r2SCAN+D3(BJ) predicts that a neutral Y-on-Sc antisite defect (site 2 of 2) in In2 N7 Sc2 Y3 (R3m) (42-atom cell) has a calculated widest DOS gap near the Fermi level EF of 1.261 eV and a calculated energy gap between occupied and unoccupied states of 1.261 eV.
PBEsol predicts that a Si dopant on an Al site in Al1 Ge1 O5 Y1 (Pbam) (1 in 4) (remark: doubtful: the moment doesn't fit the electron count, so bands are partly filled on this k-mesh) has a calculated widest DOS gap near the Fermi level EF of 3.471 eV and a calculated energy gap between occupied and unoccupied states of 0.000 eV.
B3PW91 predicts that a neutral Pb vacancy in O8 Pb2 Te1 U1 (P21/c) (24-atom cell) has a calculated widest DOS gap near the Fermi level EF of 2.047 eV and a calculated energy gap between occupied and unoccupied states of 2.047 eV.
r2SCAN0 gives a neutral Ga-on-In antisite defect (site 1 of 4) in As2 Ga1 In2 P1 (P3m1) (48-atom cell) a calculated widest DOS gap near the Fermi level EF of 1.349 eV and a calculated energy gap between occupied and unoccupied states of 1.349 eV.
DSH gives MnHfAs2O8 (I-4m2) (remark: not the ground state) a calculated widest DOS gap near the Fermi level EF of 5.590 eV, a calculated energy gap between occupied and unoccupied states of 5.590 eV and a maximum local spin moment of 4.559 μB.
HSE06 predicts that CdIn2Se4 (cadmium indium selenide) (Fmm2) has a calculated widest DOS gap near the Fermi level EF of 1.738 eV and a calculated energy gap between occupied and unoccupied states of 1.738 eV. When CdIn2Se4 (α, P-42m) is measured, the band gap is 1.55 eV (indirect, photoconductivity).
HSE06 predicts that a Cl dopant on a S site (next to 1 Sn and 2 Ti) in a sheet of Hf2 S10 Sn1 Ti2 (1 in 30) (remark: doubtful: the k-mesh, or the interpolation on it, may be too coarse) has a calculated widest DOS gap near the Fermi level EF of 1.391 eV.
r2SCAN+D3(BJ) predicts that a neutral In vacancy in Al3 As1 In1 P3 (R3m) (32-atom cell) (remark: doubtful: the moment doesn't fit the electron count, so bands are partly filled on this k-mesh) has a calculated widest DOS gap near the Fermi level EF of 1.128 eV and a calculated energy gap between occupied and unoccupied states of 0.000 eV.